Computed values

a Si dangling bond (backed by two Si and one O) near the interface of SiO2 on Si(001) (model 3), 0.7 Å into the Si from interface 2, total charge +1, reaction: Si-H + H on an anion → bare Si + H2 by HISS (remark: one path at one site in one model; the H2 is bound to the site; the same calculation in HSE06 missed its lab check) -> E_rel of the initial state (ref. neutral DB alone, H2(g) and one hole at the Si VB edge) -0.46 eV, energy at the top of the reaction barrier, taking an isolated uncharged dangling bond plus free H2 plus a hole at the silicon valence-band top as zero -0.19 eV, E_FS relative to isolated DB⁰ + H2(g) + h⁺ at the Si VBM -0.27 eV
Si dangling bond with two Si and one O back bonds near the interface of Si(001) with a HfO2/SiO2 stack, 0.6 Å into the Si from interface 1, the upper (001) face of Si against SiO2, total charge +1, reaction: Si-H + H on an anion → bare Si + H2 by HISS (remark: one path at one site in one model; the same calculation in HSE06 missed its lab check) -> E_rel of the initial state (ref. neutral DB alone, H2(g) and one hole at the Si VB edge) -0.64 eV, energy at the top of the reaction barrier, taking an isolated uncharged dangling bond plus free H2 plus a hole at the silicon valence-band top as zero -0.28 eV, E_FS relative to isolated DB⁰ + H2(g) + h⁺ at the Si VBM -0.47 eV